Calculated properties

Compound; Symmetry; Functional; Result; lab value
BaLaCuSi3; Fmmm; r²SCAN; "NN Cu–Si separation 2.29 Å; NN La–Si separation 3.31 Å; NN Ba–Si separation 3.38 Å"; -
FeTiO3; Cc; r²SCAN+U shifted to the HSE06 gap; "refractive index n for 589 nm light polarised at 11° to the c axis 2.45; real part of the refractive index at 589 nm with the electric field 21° off the a axis 2.63; nb(589 nm) 2.79"; FeTiO3 (ilmenite, R-3): refractive index 2.7 (at 589 nm, in the basal plane)
Ta3Mn; P4/mmm; r²SCAN; D(EF) 0.61 per eV per atom; -
Eu(BH4)2; Fdd2; HSE; calculated smallest valence-to-conduction band separation at the same k-point 2.92 eV; -
Zr2Cu7; C2/m; r²SCAN; "spectral width of the hyperbolic regime 0.00 eV; average interband ε₂ between 800 and 2500 nm 48"; -
Ag2CdCl6; P21/c; r²SCAN+rVV10; "number of electrons in occupied 4d states per Ag atom 9.5; centroid of the occupied Ag 4d PDOS (E_VBM = 0) -3.24 eV; number of electrons in occupied 4d states per Cd atom 10; centroid of the occupied Cd 4d PDOS (E_VBM = 0) -7.21 eV; number of electrons in occupied 3p states per Cl atom 5.5; centroid of the occupied Cl 3p PDOS (E_VBM = 0) -2.31 eV"; -
Sr8Rh3Ag2; Cmmm; r²SCAN; volume 32 A^3/atom; -
Ca2Ni3PdSb4; P-4m2; r²SCAN; "bare intraband plasma frequency ħω_p 4.14 eV; minimum unscreened plasma energy over polarizations 3.52 eV; lowest plasmon energy ħω_pl 14.60 eV; plasmonic quality factor −ε1/ε2 at 633 nm 0.40; solar energy absorption of an opaque layer 42 %; visible light transmission (VLT) through a 10 nm film 47 %"; -
ordered AgSn0.5Si0.5Te2; Fmm2; r²SCAN+rVV10; "NN Si–Te separation 2.49 Å; NN Ag–Te separation 2.80 Å; NN Sn–Te separation 2.99 Å"; -
KPaSe2S; P4/mmm; r²SCAN+rVV10; "me* (DOS) 6.8 mₑ; NC (300 K) 4.5e+20 per cm³; energy distance from the lowest conduction band to the next 0.00 eV; effective mass of a hole (m*h) 0.48 mₑ; hole DOS mass mdh 1.2 mₑ; valence band effective density of states Nv at 300 K 3.2e+19 per cm³"; -
TiV2PtN; P4/mmm; r²SCAN; "rigidity modulus 130 GPa; Young's modulus of elasticity 325 GPa; Poisson ratio (ν) 0.25; density ρ 9.36 g cm⁻³; bulk modulus of elasticity 218 GPa; A^U 0.12"; -
Ba4YSn3O12; Im-3m; r²SCAN; "imaginary dielectric function ε2 (interband only) at 3 eV 0.08; imaginary dielectric function ε2 (interband only) at 5 eV 0.83"; -